Simulation summary

unsupported 8-cation-layer (101) slab cleaved from ferroelectric o-HfO2 (Pca21), c-axis polarization, per 36 Å² cell: 1 extra F⁻ on the positive side, 1 F in place of O on the negative side by r2SCAN+rVV10 (remark: not checked against measurements) -> ECN of cation layer 7 from the P+ surface 6.6, ECN of cation layer 8 from the P+ surface 5.1
free-standing (110) slab of monoclinic (P21/c) Hf0.5Zr0.5O2 with 12 cation layers, alternately stacked hafnium and zirconium planes, uncoated by r2SCAN+rVV10 (remark: not checked against measurements) -> effective coordination number (ECoN) of cation layer 7 from the higher-vacuum-level surface 6.7, effective coordination number (ECoN) of cation layer 8 from the higher-vacuum-level surface 6.7, effective coordination number (ECoN) of cation layer 9 from the higher-vacuum-level surface 6.7, effective coordination number (ECoN) of cation layer 10 from the higher-vacuum-level surface 6.7, effective coordination number (ECoN) of cation layer 11 from the higher-vacuum-level surface 6.5, effective coordination number (ECoN) of cation layer 12 from the higher-vacuum-level surface 5.3
free-standing α-Ga2O3(01-12) slab (corundum, R-3c) with 7 cation layers, bare slab, Miller indices for a 5.0 × 5.0 × 13.4 Å cell by r2SCAN+rVV10 (remark: not checked against measurements) -> effective coordination number (ECoN) of cation layer 7 from the higher-vacuum-level surface 4.7
a free-standing (101) film of 8 cation layers cut from polar orthorhombic (Pca21) ZrO2, polar axis c, at -1.5% biaxial strain, with 1 × (OH⁻ added on the positive face and H⁺ added on the negative face) per 36 Å² cell by r2SCAN+rVV10 (remark: not checked against measurements) -> ECN of cation layer 7 from the P+ surface 6.4, ECN of cation layer 8 from the P+ surface 5.1
unsupported (210) nanosheet of 16 cation layers taken from cubic rock-salt MgO (Fm-3m), (2×1) surface cell of 39 Å², 2 H2O adsorbed per side by r2SCAN+rVV10 (remark: not checked against measurements) -> effective coordination number in cation layer 7 from the surface, averaged over both faces 6.0, effective coordination number in cation layer 8 from the surface, averaged over both faces 6.0
free-standing wz-GaN(11-20) (bulk space group P6_3mc, thickness of 10 cation layers), double-sided HF adsorption, 3 per side per 29 Å² cell by r2SCAN+rVV10 (remark: not checked against measurements; some molecules are loosely bound and turn easily; sensitive to the arrangement of H) -> effective coordination number (ECoN) of cation layer 7 from the higher-vacuum-level surface 4.0, effective coordination number (ECoN) of cation layer 8 from the higher-vacuum-level surface 4.0, effective coordination number (ECoN) of cation layer 9 from the higher-vacuum-level surface 4.0, effective coordination number (ECoN) of cation layer 10 from the higher-vacuum-level surface 4.0